{"compound": "otherwise hydrogen-covered silicon (110) surface", "system": "reaction GeH4(g) → GeH3* + H* (dissociative adsorption) at two bonded surface atoms (bare Si and bare Si), periodic surface cell, 1.25 nm²", "method": "transition-state theory on HSE06-D3(BJ)//r2SCAN+rVV10 with a ωB97M-V cluster correction", "remark": "r2SCAN+rVV10 missed its lab check on barriers", "log10 k_ads→TS (k in s⁻¹) at 800 °C": 9.7, "log10 k_ads→TS (k in s⁻¹) at 1000 °C": 10.1}
{"compound": "otherwise H-covered Si(110)", "system": "reaction SiH2CH3* → SiH* + CH4(g) (elimination from an adsorbed fragment; the group's CH3 leaves with one of its own H atoms) at two bonded surface atoms (Ge-SiH2CH3 and Ge-H), 1.25 nm² cell", "method": "transition-state theory on ωB97M-V//r2SCAN+rVV10", "remark": "not checked against measurements", "lg(k/s⁻¹), path start → TS, at 400 °C": -8.3, "lg(k/s⁻¹), path start → TS, at 600 °C": -3.2, "lg(k/s⁻¹), path start → TS, at 800 °C": -0.1, "lg(k/s⁻¹), path start → TS, at 1000 °C": 2.1}
{"compound": "α-cristobalite SiO2(101) with 4.9 single Si-OH groups per nm²", "system": "etch step (*O)3SiF + HF(g) + H2O(g) → (*O)2SiF2 + *OH + H2O(g) (HF breaking the Si-O back bond, with H2O as the proton's relay), 1.63 nm^2 surface supercell", "method": "transition-state theory on ωB97M-V//r2SCAN+rVV10", "remark": "r2SCAN+rVV10 missed its lab check on barriers; a lower path may exist; the products lie above the transition state", "log10 k_ads→TS (s⁻¹) at 25 °C, adsorbed state as reactant": -10.8, "log10 k_ads→TS (s⁻¹) at 250 °C, adsorbed state as reactant": -1.4, "log10 k_ads→TS (s⁻¹) at 600 °C, adsorbed state as reactant": 3.6}